tungsten-doped α-Ga₂O₃ (R-3c), 6.25% Ga-site substitution, 2.6×10²¹ cm⁻³, periodic array of neutral dopants, at the undoped r2SCAN lattice, no spin-orbit coupling by TASK on r2SCAN geometries (remark: not checked against measurements) => calculated mean energy of the majority-spin W d level in the gap (above the valence band edge) 3.79 eV, calculated bottom of the majority-spin W d level in the gap (above the valence band edge) 3.73 eV, calculated top of the majority-spin W d level in the gap (above the valence band edge) 3.89 eV, filling of the majority-spin W d level in the gap 100 %, share on W of the majority-spin W d level in the gap 78 %